Within RPBE//r2SCAN+rVV10, the etch step (*N)2(*NH)SiF + HF(g) + H2O(g) → (*N)(*NH)SiF2 + *NH + H2O(g) (HF breaking the Si-N back bond (to *N), with H2O as the proton's relay) on a-Si₃N₄ with coverages of 4.3 nm⁻² for F and 4.3 nm⁻² for NH (1.16 nm² slab cell, reaction at the Si with starting bonds of 1.59 Å to F and 1.69, 1.80 and 1.84 Å to N, of which the 1.80 Å one is cleaved) (remark: not checked against measurements; one patch of a glass that a learned potential made; one site of one small amorphous model; the surface is metastable, as it has a lower form) is found to have an E_coads (both molecules before reaction, negative when bound) of -0.61 eV and a ΔE on going from isolated reactants to isolated products at the preferred site among those tested of -1.72 eV. The etch step (*GeH)(*Si)2Si(OH) + HF(g) + H2O(g) → (*GeH)(*Si)SiF(OH) + *SiH + H2O(g) (HF breaking the Si-Si back bond, with H2O as the proton's relay) on Si₀.₅Ge₀.₅(100) with each Si–Ge dimer capped by OH at Si and H at Ge, alternating sides along the row (1.22 nm² surface cell, reaction at Si breaking its 2.35 Å bond, initial-state bond distances 1.66 Å (O), 2.35 Å (Si), 2.36 Å (Si) and 2.47 Å (Ge)) was studied in RPBE//r2SCAN+rVV10 (remark: not checked against measurements; one random arrangement of the alloy), where its E_coads (both molecules before reaction, negative when bound) equals -0.62 eV and its ΔE on going from isolated reactants to isolated products at the preferred site among those tested equals -0.48 eV. Within HSE06-D3(BJ)//r2SCAN+rVV10 with a ωB97M-V cluster correction, the etch step (*Si)(*SiH)2SiH + H2O(g) + H2O(g) → (*SiH)2SiH(OH) + *SiH + H2O(g) (H2O breaking the Si-Si back bond, with a second H2O as the proton's relay) on H-covered Si(110) with one adatom bound to each topmost Si (A_cell = 1.25 nm²) (remark: not checked against measurements) is found to have an E_coads (both molecules before reaction, negative when bound) of -0.50 eV, a net energy change from isolated reactants to isolated products of -0.21 eV, a ΔE_rxn from isolated reactants to adsorbed products (before desorption) of -0.54 eV and a desorption energy of the gas-phase product of 0.33 eV. The etch step (*Ge)2(*GeH)Ge(SH) + HF(g) + HF(g) → (*Ge)2(*GeH)GeF + HF(g) + H2S(g) (HF replacing SH, with a second HF as the proton's relay) on Ge(100)-(2×1) slab, one SH plus one H per dimer, every SH on the same row side (initial geometry of the site Ge: Ge–S 2.26 Å, Ge–Ge 2.45, 2.46 and 2.50 Å, 1.28 nm² in-plane cell) was studied in HSE06-D3(BJ)//r2SCAN+rVV10 (remark: not checked against measurements), where its E_coads of both molecules before reaction (negative if bound) equals -0.86 eV. The etch step (*O)SiF3 + HF(g) + iPrOH(g) → *OH + CH3(CH(CH3)(OH))(g) + SiF4(g) (HF breaking the last Si-O back bond, with iPrOH as the proton's relay; once the site has reacted with 2 HF) on amorphous SiO2 with 4.1 OH per nm² (at the Si that starts bonded to F at 1.56, F at 1.57, F at 1.57 and O at 1.60 Å, whose 1.60 Å bond breaks, 1.45 nm² cell) was studied in HSE06-D3(BJ)//r2SCAN+rVV10 with a CCSD(T) cluster correction (remark: not checked against measurements; one patch of a glass that a learned potential made; one site of one small amorphous model; the surface is metastable, as it has a lower form), where its E_coads (both molecules before reaction, negative when bound) equals -1.22 eV, its net energy change from isolated reactants to isolated products equals -0.16 eV, its ΔE_rxn from isolated reactants to adsorbed products (before desorption) equals -0.74 eV and its E_des (both gaseous products together) equals 0.57 eV. The etch step *GaF2 + *O + HF(g) + H2O(g) → *GaF2-F + *O-H + H2O(g) (HF splitting its H-F bond over GaF2 and O, with H2O as the proton's relay) on fluorinated β-Ga₂O₃(010) with surface densities of 2.9 nm⁻² terminal F and 8.7 nm⁻² bridging F (at a site with one Ga that starts bonded to F at 1.75, F at 1.99, O at 1.87, O at 1.87 and O at 2.05 Å, 1.37 nm² cell) was studied in RPBE//r2SCAN+rVV10 (remark: not checked against measurements; the surface is metastable, as it has a lower form), where its E_coads (both molecules before reaction, negative when bound) equals -1.28 eV and its net energy change from isolated reactants to isolated products equals 0.09 eV. The etch step (*N)(*O)2Si(NH2) + HF(g) + H2O(g) → (*N)(*O)SiF(NH2) + *OH + H2O(g) (HF breaking the Si-O back bond, with H2O as the proton's relay) on amorphous Si₂N₂O terminated with 1.7 NH₂, 3.4 OH and 3.4 NH groups per nm² (cleavage of the 1.63 Å bond of the Si initially coordinated by O at 1.63 and 1.64 Å and N at 1.71 and 1.72 Å, cell area 1.18 nm²) was studied in HSE06-D3(BJ)//r2SCAN+rVV10 (remark: not checked against measurements; one patch of a glass that a learned potential made; one site of one small amorphous model; the surface is metastable, as it has a lower form), where its E_coads (both molecules before reaction, negative when bound) equals -1.60 eV and its ΔE on going from isolated reactants to isolated products at the preferred site among those tested equals -0.61 eV.